Simulation summary

Compound & System & Functional & Remark & Result \\
\hline
monoclinic (P21/c) ZrO2 & clamped to the polar phase's (011) plane at -1% biaxial strain, in its own lowest orientation & r²SCAN+rVV10 & not checked against measurements & shortest cell edge in the pseudocubic setting 5.134 Å; b_pc (a_pc ≤ b_pc ≤ c_pc) 5.218 Å; longest pseudocubic axis 5.409 Å \\
am-InGaZnO4 & O atom (bonded to 2 In, 1 Ga and 1 Zn; 2.77 Å from the defect) at an O vacancy holding one H (charge +1; as H on metal; the missing O was bonded to 1 In, 1 Ga and 1 Zn; nearest metals In at 1.9 Å, Ga at 2.3 Å, Zn at 2.4 Å, In at 2.8 Å and In at 3.4 Å) & DFT-r2SCAN & not checked against measurements; a learned potential made the glass; without the cell's charged background, about 0.2 eV higher per unit of positive charge; with the core hole its sign may differ & initial-state O 1s core-level shift (CLS) from the mean O binding energy in the defect-free film 0.38 eV; initial-state O 1s core-level shift (CLS) from the same atom's binding energy in the pristine structure -0.17 eV \\
lone Cu ad-atom on Ni(111) & - & transition-state theory on r²SCAN+rVV10 with RPBE's prefactor & this method missed its lab check on barriers; only a scale, as the barrier is under 3 kT & hopping rate per path in the easiest direction at 100 °C 1.2e+11 s⁻¹; hopping rate per path in the easiest direction at 250 °C 2.6e+11 s⁻¹; hopping rate per path in the easiest direction at 400 °C 4e+11 s⁻¹ \\
amorphous silicon oxycarbide with 9% C and no H (modelled as Si42C10O64) & reaction Si-O + H2O → Si-OH + H-O of one molecule with one Si-O bond, at one 1.61 Å bond picked as typical, with the attacked Si bonded to 4 O, and the leaving O to 2 Si at an angle of 129° to the bond & PBE0-D3(BJ) on r²SCAN+rVV10 geometries & the same calculation in r2SCAN+rVV10 missed its lab check on reaction energies; the glass is a bond-switching model; the attacked bond doesn't fully break & reaction energy relative to the gas-phase molecule and the pristine glass (negative = exothermic) 0.40 eV \\